First-principles data

We ran r2SCAN on W3Mo5 (space group P4mm, #99) (fixed Ta3Mo5 cell) and found that its calculated electronic band gap is 0.00 eV. We ran PET-MAD-S 1.6 (machine-learned potential) on HfTiZn2 (space group P4mm, #99) and found that its isotropic shear modulus μ (Hill approximation) is 52.22 GPa, its Hill-averaged Young's modulus is 132.5 GPa, its C11 is 154.2 GPa, its C12 is 51.23 GPa, its C13 is 77.32 GPa and its C33 is 138.8 GPa. We ran optPBE-vdW on VSnTaS6 (space group P3m1, #156) and found that its net spin moment is 0.12 μ_B/atom. We ran DD-r²SCANH on PbGe2Te3 (space group Cm, #8) and found that its calculated Eg^dir is 1.216 eV.